Calculated properties

With r²SCAN, we obtain for Al5GaPAs2Sb3 (space group Cm) a unit-cell parameter a of 13.81 Å, a b of 4.164 Å, a lattice constant c of 11.78 Å, a calculated density of 4.067 g/cc, an average nearest-neighbor distance ⟨d_NN⟩ of 2.483 Å and a β angle of the conventional unit cell of 115.2 degrees.
With GGA-PBEsol, we obtain for TbPtAs (terbium platinum arsenide) (space group F-43m) a unit-cell parameter a of 6.344 Å, a calculated density of 11.16 g/cc and an average nearest-neighbor distance ⟨d_NN⟩ of 2.747 Å.